When a surface O atom (bonded to Si, and to Hf of the adsorbate; 0.4 Å below the adsorbate-free surface's top heavy atom) beside the adsorbed product of the step O-Hf(C5H5)(NMe2)2* + NH3 → O-Hf(C5H5)(NH2)(NMe2)* + HNMe2 (earlier: HfCp(NMe2)3 binds at O-H and loses NMe2 as HNMe2) on α-cristobalite SiO2(101) with 4.9 single silanols per nm² (coverage 0.61 per nm²) is calculated with PBEsol ΔSCF on r2SCAN+rVV10 geometries (remark: its lab check passed, but had no case like this; the product may have lower forms), the O 1s BE (vs. E$_{vac}$ of the adsorbate-free surface, one-point calibration to experiment) is 536.79 eV and the binding energy offset of the oxygen 1s photoemission peak from the substrate's own peak is -1.15 eV.

We ran r2SCAN ΔSCF on r2SCAN+rVV10 geometries on an O atom (in CHO2; bonded to C, and to Hf of the surface) of reacted HCOOH (split into CHO2 (on Hf) and H (on O)) on hydroxylated m-HfO$_{2}$($\bar{1}$11) termination (per nm²: 2.3 terminal OH, 2.3 μ-OH, 2.3 H$_{2}$O) (coverage 0.76 per nm²) (remark: its lab check passed, but had no case like this; other products may be lower) and found that its O 1s BE (vs. E$_{vac}$ of the adsorbate-free surface, one-point calibration to experiment) is 536.94 eV, its binding energy offset of the oxygen 1s photoemission peak from the substrate's own peak is 2.20 eV, its initial-state contribution to the substrate-referenced oxygen 1s binding-energy shift is 1.02 eV and its final-state term of ΔE$_{B}$(O 1s) relative to the substrate peak is 1.18 eV.

When a surface O atom (bonded to H and Al; level with the surface's top heavy atom; one of 7 alike) of hydroxylated α-Al$_{2}$O$_{3}$(0001) surface with 5.1 terminal and 5.1 bridging OH groups per nm² is calculated with r2SCAN ΔSCF on r2SCAN+rVV10 geometries, the O 1s XPS binding energy on the vacuum scale with single-line experimental calibration is 537.04 eV, the binding energy offset of the oxygen 1s photoemission peak from the substrate's own peak is 0.52 eV, the initial-state contribution to the substrate-referenced oxygen 1s binding-energy shift is -0.57 eV and the final-state term of ΔE$_{B}$(O 1s) relative to the substrate peak is 1.09 eV.